DFT results

## monoclinic ordered K$_{0.5}$Na$_{1.5}$ZrSe$_{3}$ (space group No. 12)
r2SCAN+rVV10 results
electron mass (at 12° from the normal to the bc plane): 0.68 m_e
electron mass (at 12° from c): 1.2 m_e
electron mass (along b): 2.2 m_e